Computed values

a silicon vacancy close to the Si(110)/SiO₂ interface (8.6 Å into the Si from interface 1, at a site bonded to 4 Si) was studied in HSE06 (remark: one site in one model; this method missed its lab check), where its Fermi-contact term A_iso for Si-29, atom of highest spin density, q = -1 equals -398.4 MHz.